Simulation summary

Rh3Pd3In2Si (P-62m) by r2SCAN => density 10.58 g/cm³, cohesive energy 4.72 eV/atom, states at Fermi level 0.45 per eV per atom
GdAuTl (F-43m, cubic) by r2SCAN => density 11.61 g/cm³, energy above competing phases 48 meV/atom, cohesive energy 3.76 eV/atom, states at Fermi level 0.94 per eV per atom
MnOs3 (P-6m2) by r2SCAN => density 18.59 g/cm³, cohesive energy 6.91 eV/atom, states at Fermi level 0.44 per eV per atom
CoTcO₃ (P1, triclinic) by r2SCAN => density 6.44 g/cm³, energy above competing phases 43 meV/atom, cohesive energy 5.34 eV/atom
VRh (P4/mmm, tetragonal) by r2SCAN => density 9.53 g/cm³, energy above competing phases 43 meV/atom, cohesive energy 5.46 eV/atom, states at Fermi level 1.04 per eV per atom
LiCrTcO₄ (Imm2, orthorhombic) by r²SCAN+U => density 5.03 g/cm³, energy above competing phases 1 meV/atom
Ba₂TeCl₃ (I4/mmm, tetragonal) by r²SCAN+rVV10 => density 4.09 g/cm³, energy above competing phases 73 meV/atom, cohesive energy 4.37 eV/atom, states at Fermi level 0.10 per eV per atom
RbKSe (Pnma, orthorhombic) by r²SCAN+rVV10 => density 3.21 g/cm³, energy above competing phases -23 meV/atom, cohesive energy 2.79 eV/atom
niobium dioxide (NbO₂) (P2₁/c, monoclinic) by r2SCAN => density 5.90 g/cm³, energy above competing phases -22 meV/atom, cohesive energy 6.83 eV/atom; vs lab value: NbO2 (tetragonal, I41/a): density 5.9 g/cm³ (theoretical density), cohesive energy 6.9272 eV per atom (0 K)
La₄C (P31m, trigonal) by r2SCAN => density 6.00 g/cm³, cohesive energy 4.73 eV/atom
Fr₂PdBr₄ (P4₂/mnm, tetragonal) by r²SCAN+rVV10 => density 4.93 g/cm³, energy above competing phases 26 meV/atom
LuPb₂ (Immm, orthorhombic) by r2SCAN => density 11.61 g/cm³, cohesive energy 3.53 eV/atom, states at Fermi level 0.744 per eV per atom